| crystal | symmetry | theory | result |
|---|---|---|---|
| CaPbCdO2Cl2 | Cm, monoclinic | r2SCAN meta-GGA | enthalpy of formation -1.9 eV per atom |
| NiRh2 | Pmmm | HSE06 hybrid DFT | computed band gap 0.0 eV |